Simulation summary

crystal	space group	functional	result
Sc5SbSe4	Immm, No. 71	r2SCAN+rVV10	ratio of the second-greatest to the greatest of the three principal plasma energies 0.93; share of sunlight that a flat surface absorbs 50 %; transmittance of daylight through a film 200 nm thick 0.00 %; plasmonic quality −ε1/ε2 at 555 nm 0.00; reflectance at 555 nm 22 %; contrast of the reflectance between polarisations at 555 nm 2 points
UFeSi	Pnma, No. 62	r2SCAN	ratio of the second-greatest to the greatest of the three principal plasma energies 0.98; share of sunlight that a flat surface absorbs 42 %; transmittance of daylight through a film 10 nm thick 20.5 %; plasmonic quality −ε1/ε2 at 555 nm 0.00; reflectance at 555 nm 53 %; contrast of the reflectance between polarisations at 555 nm 6 points
Sc3NiSn2	Pnma	r2SCAN+rVV10	ratio of the second-greatest to the greatest of the three principal plasma energies 0.82; share of sunlight that a flat surface absorbs 49 %; transmittance of daylight through a film 10 nm thick 29 %; plasmonic quality −ε1/ε2 at 1064 nm 0.00; reflectance at 1064 nm 58 %; contrast of the reflectance between polarisations at 1064 nm 11 points
Li2Sr2Ge3	Cmcm, No. 63	r2SCAN	ratio of the second-greatest to the greatest of the three principal plasma energies 0.76; share of sunlight that a flat surface absorbs 61 %; transmittance of daylight through a film 10 nm thick 44 %; plasmonic quality −ε1/ε2 at 633 nm 0.00; reflectance at 633 nm 29 %; contrast of the reflectance between polarisations at 633 nm 15 points
TaNb4Sb4	I4/m, No. 87	r2SCAN+rVV10	ratio of the second-greatest to the greatest of the three principal plasma energies 0.82; share of sunlight that a flat surface absorbs 47 %; transmittance of daylight through a film 10 nm thick 25 %; plasmonic quality −ε1/ε2 at 633 nm 0.00; reflectance at 633 nm 51 %; contrast of the reflectance between polarisations at 633 nm 1 points
B2 NiSi	Pm-3m	r2SCAN	ratio of the second-greatest to the greatest of the three principal plasma energies 1; share of sunlight that a flat surface absorbs 34 %; transmittance of daylight through a film 200 nm thick 0.00 %; plasmonic quality −ε1/ε2 at 555 nm 0.78; reflectance at 555 nm 67 %; contrast of the reflectance between polarisations at 555 nm 0 points
Ni4GeSi3	P21/m	r2SCAN	ratio of the second-greatest to the greatest of the three principal plasma energies 0.96; share of sunlight that a flat surface absorbs 46 %; transmittance of daylight through a film 200 nm thick 0.00 %; plasmonic quality −ε1/ε2 at 555 nm 0.00; reflectance at 555 nm 53 %; contrast of the reflectance between polarisations at 555 nm 5 points
MAB phase Mn2AlB2	-	r2SCAN	ratio of the second-greatest to the greatest of the three principal plasma energies 0.95; share of sunlight that a flat surface absorbs 48 %; transmittance of daylight through a film 200 nm thick 0.00 %; plasmonic quality −ε1/ε2 at 555 nm 0.00; reflectance at 555 nm 44 %; contrast of the reflectance between polarisations at 555 nm 9 points
Rh2Sn	Pnma	r2SCAN	ratio of the second-greatest to the greatest of the three principal plasma energies 0.79; share of sunlight that a flat surface absorbs 39 %; plasmonic quality −ε1/ε2 at 1550 nm 0.00; reflectance at 1550 nm 65 %; contrast of the reflectance between polarisations at 1550 nm 13 points
Mg4In3	Immm, No. 71	r2SCAN	ratio of the second-greatest to the greatest of the three principal plasma energies 0.91; share of sunlight that a flat surface absorbs 16 %; transmittance of daylight through a film 10 nm thick 14 %; plasmonic quality −ε1/ε2 at 633 nm 1.26; reflectance at 633 nm 84 %; contrast of the reflectance between polarisations at 633 nm 11 points
Ru2CuAl3	P-3m1, No. 164	r2SCAN	ratio of the second-greatest to the greatest of the three principal plasma energies 1; share of sunlight that a flat surface absorbs 45 %; transmittance of daylight through a film 200 nm thick 0.00 %; plasmonic quality −ε1/ε2 at 555 nm 0.07; reflectance at 555 nm 52 %; contrast of the reflectance between polarisations at 555 nm 0 points
V6SiC3	P2_1/m, No. 11	r2SCAN	ratio of the second-greatest to the greatest of the three principal plasma energies 0.88; share of sunlight that a flat surface absorbs 42 %; transmittance of daylight through a film 10 nm thick 21 %; plasmonic quality −ε1/ε2 at 633 nm 0.01; reflectance at 633 nm 57 %; contrast of the reflectance between polarisations at 633 nm 2 points
Zr3Si2	P4/mbm, No. 127	r2SCAN	ratio of the second-greatest to the greatest of the three principal plasma energies 0.87; share of sunlight that a flat surface absorbs 47 %; plasmonic quality −ε1/ε2 at 1550 nm 0.27; reflectance at 1550 nm 66 %; contrast of the reflectance between polarisations at 1550 nm 1 points
ScSi2	Cmmm	r2SCAN	ratio of the second-greatest to the greatest of the three principal plasma energies 0.92; share of sunlight that a flat surface absorbs 38 %; transmittance of daylight through a film 10 nm thick 19 %; plasmonic quality −ε1/ε2 at 633 nm 0.19; reflectance at 633 nm 61 %; contrast of the reflectance between polarisations at 633 nm 13 points
ErCo2Si2	I4/mmm, No. 139	r2SCAN	ratio of the second-greatest to the greatest of the three principal plasma energies 0.68; share of sunlight that a flat surface absorbs 45 %; transmittance of daylight through a film 10 nm thick 38 %; plasmonic quality −ε1/ε2 at 633 nm 0.22; reflectance at 633 nm 50 %; contrast of the reflectance between polarisations at 633 nm 25 points
Zr21S8	I4/m, No. 87	r2SCAN	ratio of the second-greatest to the greatest of the three principal plasma energies 0.39; share of sunlight that a flat surface absorbs 44 %; transmittance of daylight through a film 10 nm thick 26 %; plasmonic quality −ε1/ε2 at 633 nm 0.00; reflectance at 633 nm 53 %; contrast of the reflectance between polarisations at 633 nm 2 points